DFT results

A (11-2)-oriented surface of Sr2Co(BO3)2 (C2/m) (O termination above O and Sr) was studied in r²SCAN+U, where its surface energy per unit area equals 0.67 J m-2.
Within r2SCAN meta-GGA, a (011)-oriented surface of magnesium heptaboride (Imma) (2 B termination above MgB2) is found to have a surface energy per unit area of 2.80 J m-2.
Within r2SCAN meta-GGA, a (110)-oriented surface of Ca3Cu2O5 (Immm) (half a layer of O termination above Ca3Cu2O3) is found to have a surface energy per unit area of 1.10 J m-2.
A (001)-oriented surface of Ag4MnSb2S6 (P2_1/c) (S termination above Sb) was studied in r2SCAN meta-GGA, where its surface energy per unit area equals 0.51 J m-2.
Within r2SCAN meta-GGA, a (010)-oriented surface of Sr2YGaS5 (Cmc2_1) (S termination above S) is found to have a surface energy per unit area of 0.51 J m-2.
A (011)-oriented surface of BaPr2NiO5 (Immm) (half a layer of Ba termination above O) was studied in r²SCAN+U, where its surface energy per unit area equals 1.01 J m-2.
A (001)-oriented surface of Lu2O2(O2) (C2/m) (O termination above Lu) was studied in r2SCAN meta-GGA, where its surface energy per unit area equals 1.19 J m-2.
Within r2SCAN meta-GGA, the (101) surface of NdPdSn (Pnma) (ending in Nd over NdPdSn) is found to have a surface energy per unit area of 0.93 J m-2.
A (0001)-oriented surface of Ge4As2Te7 (R-3m) (Te termination above As) was studied in r²SCAN+rVV10, where its surface energy per unit area equals 0.16 J m-2.
A (100)-oriented surface of NbPdSi (Pnma) (Nb termination above Pd) was studied in r2SCAN meta-GGA, where its surface energy per unit area equals 2.52 J m-2.
Within r2SCAN meta-GGA, a (10-10)-oriented surface of La3CoInS7 (P6_3) (S termination above S and La) is found to have a surface energy per unit area of 0.63 J m-2.
A (112)-oriented surface of Ta3B4 (Immm) (B termination above TaB) was studied in r2SCAN meta-GGA, where its surface energy per unit area equals 2.75 J m-2.
Within r2SCAN meta-GGA, the (111) surface of Cr2GeS4 (Fd-3m) (ending in half a plane of Cr over Ge) is found to have a surface energy per unit area of 0.41 J m-2.
A (100)-oriented surface of manganese hexafluorotitanate (Fm-3m) (F termination above MnTiF4) was studied in r²SCAN+U, where its surface energy per unit area equals 0.32 J m-2.
Within r2SCAN meta-GGA, a (111)-oriented surface of rock-salt hafnium carbide (half a layer of Hf termination above C) is found to have a surface energy per unit area of 4.38 J m-2. Experimentally, HfC (phase not stated) has a mean surface energy of 2.13 J/m² (1723 K, multiphase equilibrium).
A (100)-oriented surface of cubic aluminum phosphide (half a layer of Al termination above P) was studied in r2SCAN meta-GGA, where its surface energy per unit area equals 1.51 J m-2.